DFT results

PET-OMat-S+D3(BJ) (machine-learned potential) gives ZrSn4S10 (P-3m1) a bulk modulus of 39 GPa.